Calculated properties

L12 CoPt3, Au dopant on a Pt site, 1 out of 24 by r²SCAN+rVV10 (remark: doubtful: it includes the strain energy of another functional's geometry) -> substitution energy 0.62 eV
pilsenite (Bi4Te3), Ag dopant on a Bi site (6-fold site), 1 out of 16 by SOGGA -> substitution energy 0.75 eV
Mg2VI6 (C2/m), sheet, 2 layers by rVV10 -> CBM depth below vacuum 3.52 eV
Mg4SnSiO8 (P3m1), neutral Sn interstitial, 42-atom cell by evGW@r²SCAN -> computed largest energy gap near the Fermi level 4.721 eV, computed HOMO-LUMO gap 4.721 eV